Computed values

| Crystal | System | Method | Remark | Mean Cu–Cu back-bond ICOHP before modification (intact bonds, lifted surface Cu bonded to 2 added F) [eV] | Mean ICOHP of unbroken backbonds to Cu after surface modification (lifted surface Cu bound to 2 of the added F atoms) [eV] |
|---|---|---|---|---|---|
| Cu(110) slab, initially bare, with F surface coverage of 11.2 atoms per square nanometre | surface area of 0.72 nm² per cell | r2SCAN+rVV10 | a rebuilt layer, which a real surface needn't reach; from a provisional projection | -1.03 | -0.33 |